{"compound": "monoclinic SiS2", "space_group": "P21/c", "system": "B_Si defect, 1 out of 12", "method": "PBEsol+D3(BJ)", "total magnetic moment per cell [μB]": 1, "max. atomic spin moment ms [μB]": 0.154}
{"compound": "MnNiCl4", "system": "In substituting for Mn in a sheet, 16.7% In", "method": "r2SCAN+rVV10", "total magnetic moment per cell [μB]": 36, "max. atomic spin moment ms [μB]": 4.395}
{"compound": "tetragonal SnTiSr2O6", "space_group": "I4/m", "system": "Sb_Sn defect, 1 out of 4", "method": "RPBE", "remark": "doubtful", "total magnetic moment per cell [μB]": 0.095, "max. atomic spin moment ms [μB]": 0.021}
{"compound": "orthorhombic Sn2S3Se", "space_group": "Ima2", "system": "Ga_Sn defect (next to 4 S and 2 Se), 1 out of 8", "method": "PBE", "remark": "doubtful", "total magnetic moment per cell [μB]": 0.001, "max. atomic spin moment ms [μB]": 0.000}
{"compound": "monoclinic Ga2B4GeP5", "space_group": "Cm", "system": "middle one of the dopant pairs", "method": "PBEsol", "remark": "doubtful", "total magnetic moment per cell [μB]": 0.160, "max. atomic spin moment ms [μB]": 0.030, "defect–defect interaction energy (negative if attractive) [eV]": -0.608}
{"compound": "tetragonal BeO", "space_group": "P42/mnm", "system": "Ga_Be defect, 1 out of 16", "method": "LDA", "remark": "doubtful: the moment doesn't fit the electron count, so bands are partly filled on this k-mesh", "total magnetic moment per cell [μB]": 0.698, "max. atomic spin moment ms [μB]": 0.185}
{"compound": "monoclinic CsBrF4", "space_group": "C2/m", "system": "Se_Br defect (site 2 of 2), 1 out of 4", "method": "PBEsol", "total magnetic moment per cell [μB]": 1, "max. atomic spin moment ms [μB]": 0.341}
{"compound": "rhombohedral Al3GaO6", "space_group": "R3", "system": "Si_Al defect (site 3 of 3), 16.7% Si substitution", "method": "PBEsol", "remark": "doubtful", "total magnetic moment per cell [μB]": 0.439, "max. atomic spin moment ms [μB]": 0.188}
{"compound": "orthorhombic NiMnF4", "space_group": "Cmmm", "system": "neutral V_Mn defect, 24-atom host supercell", "method": "r2SCAN+rVV10", "total magnetic moment per cell [μB]": 5, "max. atomic spin moment ms [μB]": 4.080}
{"compound": "monoclinic MoWSeTe3", "space_group": "Cm", "system": "neutral V_Te defect (site 6 of 6), 24-atom host supercell", "method": "PBE0", "remark": "doubtful", "total magnetic moment per cell [μB]": 0.500, "max. atomic spin moment ms [μB]": 0.383}
{"compound": "trigonal MoWSe3Te", "space_group": "P3m1", "system": "P_Te defect, 1 out of 4", "method": "PBE", "remark": "doubtful: the moment doesn't fit the electron count, so bands are partly filled on this k-mesh", "total magnetic moment per cell [μB]": 0.612, "max. atomic spin moment ms [μB]": 0.087}
{"compound": "rhombohedral ZrLi2TeO6", "space_group": "R3", "system": "Nb_Te defect, 1 out of 4", "method": "mBJ", "total magnetic moment per cell [μB]": 1, "max. atomic spin moment ms [μB]": 0.305}
{"compound": "trigonal ZrSnS2Se2", "space_group": "P3m1", "system": "vanadium atom occupying a Sn lattice site, 1 out of 4", "method": "rVV10", "remark": "doubtful: the moment doesn't fit the electron count, so bands are partly filled on this k-mesh", "total magnetic moment per cell [μB]": 0.778, "max. atomic spin moment ms [μB]": 0.552}
{"compound": "RbMnSb", "space_group": "P4/nmm", "system": "neutral H interstitial, under -1.5% of biaxial strain in the (001) plane (on the ordered crystal's own axes), 24-atom cell", "method": "PBE", "total magnetic moment per cell [μB]": 1, "max. atomic spin moment ms [μB]": 4.120}
{"compound": "rhombohedral AlBN2", "space_group": "R3m", "system": "neutral V_N defect (next to 1 B), 28-atom host supercell", "method": "PBEsol", "total magnetic moment per cell [μB]": 1, "max. atomic spin moment ms [μB]": 0.084}
{"compound": "rhombohedral MgSiO3", "space_group": "R32", "system": "Ga_Si defect, 1 out of 8", "method": "PBE", "total magnetic moment per cell [μB]": 0.999, "max. atomic spin moment ms [μB]": 0.116}
{"compound": "cubic SrTiO3", "space_group": "Pm-3m", "system": "Ga substituting for Ti, 1 in 8", "method": "HSEsol", "remark": "doubtful", "total magnetic moment per cell [μB]": 0.500, "max. atomic spin moment ms [μB]": 0.069}
{"compound": "hexagonal Ge3Si3N8", "space_group": "P-6", "system": "C_N defect (next to 3 Si), 1 out of 16", "method": "PBE+D3(BJ)", "total magnetic moment per cell [μB]": 0.999, "max. atomic spin moment ms [μB]": 0.362}
{"compound": "trigonal AlKGeO4", "space_group": "P31c", "system": "Si_Al defect, 25% Si substitution", "method": "PBEsol", "remark": "doubtful: the moment doesn't fit the electron count, so bands are partly filled on this k-mesh", "total magnetic moment per cell [μB]": 0.875, "max. atomic spin moment ms [μB]": 0.231}
{"compound": "orthorhombic CrNa2O4", "space_group": "Cmcm", "system": "Ca_Na defect (4-fold site), 1 out of 12", "method": "r2SCAN+rVV10", "total magnetic moment per cell [μB]": 1, "max. atomic spin moment ms [μB]": 0.565}
{"compound": "tetragonal Bi2O2Se", "space_group": "I4/mmm", "system": "neutral V_Bi defect, 25-atom host supercell", "method": "PBE+D4", "remark": "doubtful: the moment doesn't fit the electron count, so bands are partly filled on this k-mesh", "total magnetic moment per cell [μB]": 1.444, "max. atomic spin moment ms [μB]": 0.152}
{"compound": "Cs2ClBr", "space_group": "P4/mmm", "system": "S substituting for Br, under +1.2% of biaxial strain in the (001) plane, 25% S", "method": "PBE+D4", "total magnetic moment per cell [μB]": 1, "max. atomic spin moment ms [μB]": 0.489}
{"compound": "trigonal MoWSe2Te2", "space_group": "P3m1", "system": "Ti_W defect, 1 out of 4", "method": "LDA", "remark": "doubtful", "total magnetic moment per cell [μB]": 0.344, "max. atomic spin moment ms [μB]": 0.077}
{"compound": "trigonal GaIn5As5Sb", "space_group": "P3m1", "system": "neutral V_Ga defect, 48-atom host supercell", "method": "HSE06+D3(BJ)-ATM", "remark": "doubtful", "total magnetic moment per cell [μB]": 0.500, "max. atomic spin moment ms [μB]": 0.091}